Computed values

At the r2SCAN level, Ti47Zr27Al26 metallic glass (remark: a learned potential made the glass) shows a gravimetric density of 4.850 g cm⁻³, a mean coordination number ⟨r⟩ of 12.2, a mean bond length of 2.966 Å and a ΔEf of -0.117 eV/atom. According to r2SCAN, a-(SiO2)0.865(ZrO2)0.094(Al2O3)0.042 (remark: a learned potential made the glass) has a static k value of 4.32. According to r2SCAN with HSE06's shift, a-(SnO2)0.59(ZnO)0.25(MgO)0.1(WO3)0.06 (remark: a learned potential made the glass) has a calculated optical band gap Eg from the Tauc plot of 2.75 eV and a RI at 633 nm of 2.047. At the r2SCAN+rVV10 level, amorphous Hf56La17Si17Y10 oxide (remark: a learned potential made the glass) shows a gravimetric density of 7.287 g cm⁻³, a tensile modulus of 118 GPa, a mean cation coordination number of 6.09, a mean bond length of 2.157 Å and a ΔEf of -3.64 eV/atom. According to r2SCAN, amorphous Si28Te58Se14 (remark: a learned potential made the glass) has a static k value of 11.1. At the r2SCAN with HSE06's shift level, a-(Ta2O5)0.37(BaO)0.63 (remark: a learned potential made the glass) shows a calculated optical band gap Eg from the Tauc plot of 5.32 eV and a RI at 633 nm of 1.909. At the r2SCAN with HSE06's shift level, a-(SnO2)0.551(In2O3)0.254(Ga2O3)0.196 (remark: a learned potential made the glass) shows a RI at 633 nm of 2.064. According to r2SCAN with HSE06's shift, a-Si0.66Mg0.19Zr0.15O1.503N0.205 (remark: a learned potential made the glass) has a calculated optical band gap Eg from the Tauc plot of 4.67 eV and a RI at 633 nm of 1.703. At the r2SCAN+D3 level, a-Ge24As12Se64 (remark: a learned potential made the glass) shows a formation energy E_f of -0.139 eV/atom. At the a learned potential level, a-Ge8As27Te14.9Se50 shows a specific mass of 4.416 g cm⁻³, an atom density of 31.42 atoms/nm³ and an average coordination of 2.446. At the r2SCAN+rVV10 level, amorphous Al57Si24Hf19 oxide (remark: a learned potential made the glass) shows a gravimetric density of 4.390 g cm⁻³, a tensile modulus of 126 GPa, a mean cation coordination number of 4.73, a mean bond length of 1.848 Å and a ΔEf of -3.23 eV/atom. According to r2SCAN with HSE06's shift, a-(Al2O3)0.227(In2O3)0.191(ZnO)0.369(SnO2)0.213 (remark: a learned potential made the glass) has a RI at 633 nm of 1.926. According to r2SCAN with HSE06's shift, a-(Al2O3)0.316(SiO2)0.474(HfO2)0.211 (remark: a learned potential made the glass) has a calculated optical band gap Eg from the Tauc plot of 6.29 eV and a RI at 633 nm of 1.674. At the r2SCAN with HSE06's shift level, a-Si60N40 (at.%, 2.550 g/cc) (remark: a learned potential made the glass; this method failed a lab check: refractive index) shows a RI at 633 nm of 3.040. At the r2SCAN with HSE06's shift level, a-(B2O3)0.55(Al2O3)0.45 (remark: a learned potential made the glass) shows a calculated optical band gap Eg from the Tauc plot of 6.93 eV and a RI at 633 nm of 1.573. According to r2SCAN, a-Ge5Te5Se19S71 (remark: a learned potential made the glass) has a static k value of 5.92. According to HSE06, amorphous Si87Ti7Mg6 oxynitride with 39% N (remark: a learned potential made the glass) has a calculated electronic band gap taking tail states into account of 2.83 eV. According to r2SCAN with HSE06's shift, a-Si39As24Se37 (remark: a learned potential made the glass; this method failed a lab check: Tauc gap, between like materials) has a calculated optical band gap Eg from the Tauc plot of 1.77 eV. At the r2SCAN with HSE06's shift level, a-(In2O3)0.259(Ga2O3)0.18(ZnO)0.36(SnO2)0.201 (remark: a learned potential made the glass) shows a RI at 633 nm of 2.055. At the r2SCAN+rVV10 level, amorphous B60Si30Zr10 oxide (remark: a learned potential made the glass) shows a gravimetric density of 2.254 g cm⁻³, a tensile modulus of 34.9 GPa, a mean cation coordination number of 3.57, a mean bond length of 1.555 Å and a ΔEf of -2.77 eV/atom. According to r2SCAN, amorphous As46Ge21Se33 (remark: a learned potential made the glass) has a static k value of 12.2. According to r2SCAN with HSE06's shift, a-(In2O3)0.629(SnO2)0.276(Ga2O3)0.095 (remark: a learned potential made the glass) has a RI at 633 nm of 2.125. At the r2SCAN level, a-(SnO2)0.64(SiO2)0.2(ZnO)0.16 (remark: a learned potential made the glass) shows a static k value of 12.0. At the r2SCAN with HSE06's shift level, a-(ZrO2)0.84(WO3)0.16 (remark: a learned potential made the glass) shows a calculated optical band gap Eg from the Tauc plot of 4.08 eV and a RI at 633 nm of 2.167. According to r2SCAN with HSE06's shift, a-(In2O3)0.438(MgO)0.328(Ga2O3)0.125(ZnO)0.109 (remark: a learned potential made the glass) has a RI at 633 nm of 2.018. According to r2SCAN+rVV10, a-(HfO2)0.64(SiO2)0.36 (remark: a learned potential made the glass) has a gravimetric density of 6.791 g cm⁻³, a tensile modulus of 112 GPa, a mean cation coordination number of 5.43, a mean bond length of 1.977 Å and a ΔEf of -3.41 eV/atom. According to r2SCAN with HSE06's shift, amorphous N40Si35H25 at 2.062 g/cm³ (remark: a learned potential made the glass; this method failed a lab check: refractive index) has a RI at 633 nm of 1.838. At the r2SCAN+rVV10 level, a-Ge50Te50 (at.%) (remark: a learned potential made the glass) shows a gravimetric density of 5.531 g cm⁻³, a tensile modulus of 29.5 GPa and a ΔEf of 0.0656 eV/atom. At the r2SCAN+rVV10 level, a-(Ta2O5)0.565(Al2O3)0.174(HfO2)0.261 (remark: a learned potential made the glass) shows a gravimetric density of 7.001 g cm⁻³, a tensile modulus of 96.2 GPa, a mean cation coordination number of 5.40, a mean bond length of 1.953 Å and a ΔEf of -3.14 eV/atom. At the r2SCAN with HSE06's shift level, a-As20Te80 (at.%) (remark: a learned potential made the glass) shows a RI at 1550 nm of 4.733. At the r2SCAN level, amorphous Ga45Sn35Zn20 oxide (remark: a learned potential made the glass) shows a static k value of 14.2. According to r2SCAN with HSE06's shift, amorphous Ta87Al13 oxide (remark: a learned potential made the glass) has a calculated optical band gap Eg from the Tauc plot of 4.72 eV and a RI at 633 nm of 2.036.